Simulation summary

| Crystal | Space group | Case | Method | Remark | Rough share of the projected density of states at the Fermi level (on Si) [%] | Rough share of the projected density of states at the Fermi level (on Rh) [%] |
|---|---|---|---|---|---|---|
| Rh2Si (rhodium silicide) | Pnma, no. 62 | random distribution of Rh on the Si sublattice, Si-site fraction 19%, overall site fraction 6.2/100 | r2SCAN on PBEsol geometries | the perfect host distorts too | 0.0 | 100 |